Computed values

- diamond cubic Si in Fd-3m, S on Si's site next to interstitial Cl, charge 0, spin 1/2, about Cs symmetry, nucleus: Si with 4 Si at 2.35 to 2.36 Å, 5.57 Å from the atom with the most spin: PBEsol on HSE06 geometries integrated spin magnetization in the atom's Voronoi volume 0.017 electrons
- InGaZnO₄ (amorphous, OH-terminated, rearranged) with Cl substituted for OH at an areal density of 5.2 nm⁻², cell area 1.16 nm²: r²SCAN+rVV10 (remark: a rebuilt layer, which a real surface needn't reach; one patch of a glass that a learned potential made) E_VBM − E_vac for the upper half of the slab -7.45 eV, conduction band edge of the slab's upper half on the absolute (vacuum) scale -5.21 eV
- gas-phase reaction GeF4(NH3) → GeF4 + NH3: PBE0-D3(BJ) (remark: not checked against measurements) BDE at 298 K 70.3 kJ mol⁻¹, ΔS(298 K, 1 bar) for the reaction 134 J/(mol K)
- the reaction Ir(acac)3(g) + SiH2Cl2(g) → IrSi(s) + 3/2 CH3CHCH2(g) + 3 CH2CO(g) + 3/2 C2H4(g) + 3/2 CO2(g) + 2 HCl(g), acac: acetylacetonate: ωB97M-V with measured sublimation enthalpies and rev-vdW-DF2's formation energy of the solid (remark: this method missed its lab check) enthalpy of reaction at 298 K 4.64 eV
- gas-phase reaction SiF3(O2CH) → SiHF3 + CO2: CCSD(T)//PBE0-D3(BJ) (remark: not checked against measurements) one-step enthalpy of the transition state relative to the reactants at 298 K 243.0 kJ mol⁻¹
- gas-phase ion-pair formation e⁻ + 4-MeOC6H4NH2 → C7H7O⁺ (SMILES COc1cc[c]cc1) + NH2⁻ + e⁻, parent molecule: 4-methoxyaniline: PBE0-D3(BJ)//ωB97X-D3(BJ) (remark: not checked against measurements; a ground state's spin is unsure) 0 K thermochemical threshold energy 11.86 eV
- gaseous LuS, name: lutetium monosulfide: ωB97X-D3(BJ) distance between the lutetium and sulfur atoms 2.237 angstrom
- α-cristobalite SiO2(101) with 4.9 single silanols per nm², etch step (*O)2TiF2 + HF(g) + H2O(g) → (*O)TiF3 + *OH + H2O(g) (HF breaking the Ti-O back bond, with H2O as the proton's relay; once the site has reacted with 1 HF; Ti in place of the reacting Si atom; the site also has a dative bond to *OH), 1.63 nm² cell: r²SCAN+rVV10 change in zero-point energy from the adsorbed reactant to the transition state 0.02 eV, zero-point vibrational energy (ZPVE) contribution to the transition state energy relative to isolated reactants 0.19 eV, zero-point contribution to the pre-reaction co-adsorption energy of the two molecules 0.17 eV, zero-point correction ΔE_ZPE to the energy of reaction from isolated reactants to isolated products 0.10 eV
- the gas-phase dissociative ionization e⁻ + BBrI2 → BBrI⁺ + I + 2 e⁻: PBE0-D3(BJ)//ωB97X-D3(BJ) (remark: not checked against measurements) 0 K thermochemical threshold energy 10.39 eV
- amorphous mixed oxide of indium, gallium and zinc in the atomic proportions 1:1:2, In atom (with a share of the trapped electrons; neighbours O at 2.20, 2.24, 2.27 and 2.33 Å; nearest metal Zn at 2.77 Å; 1.72 Å from the defect) at an O vacancy (charge 0; the missing O was bonded to 2 In and 2 Zn; nearest metals Zn at 1.7 Å, In at 1.7 Å, In at 2.3 Å, Zn at 3.0 Å and Ga at 3.5 Å): DFT-r2SCAN (remark: not checked against measurements; a learned potential made the glass; the structure isn't a minimum in HSE06; with the core hole its sign may differ) In 1s binding energy shift without final-state effects, relative to the In average in the defect-free film 0.43 eV, defect-induced initial-state shift in the In 1s binding energy of the same atom 0.10 eV
- gaseous Mn(CO), name: carbonylmanganese: ωB97M-V//ωB97X-D3(BJ) (remark: not checked against measurements; spin-contaminated) EA (adiabatic) 0.16 eV, anion vertical detachment energy 1.12 eV
- amorphous TiO₂ with 4.1 OH/nm², reaction O-H* + HfCp(OMe)3 → O-Hf(OMe)3* + CpH (HfCp(OMe)3 = (cyclopentadienyl)trimethoxohafnium), supercell area of 1.46 nm²: r²SCAN+rVV10 (remark: this method missed its lab check on barriers; a higher saddle may lie on the way; one patch of a glass that a learned potential made) activation barrier from the adsorbed state 1.13 eV, saddle-point energy relative to the isolated reactants -1.26 eV